{"formula": "AlN in the flat-layer P6_3/mmc-type hexagonal structure (planarity imposed), with Ca on 16.7% and Ti on 16.7% of cation sites", "case": "0% biaxial strain relative to the wurtzite phase's (0001) plane, one Al32Ca8Ti8N48 SQS cell", "xc": "GGA-PBEsol", "remark": "not checked against measurements", "energy relative to the wurtzite film [meV per formula unit]": 289.3}
{"formula": "AlN in the flat-layer P6_3/mmc-type hexagonal structure (planarity imposed), with Mg on 8.33% and Si on 8.33% of cation sites", "case": "-3% biaxial strain relative to the wurtzite phase's (0001) plane, one Al40Mg4Si4N48 SQS cell", "xc": "r²SCAN+rVV10", "remark": "not checked against measurements", "energy relative to the wurtzite film [meV per formula unit]": 666.8}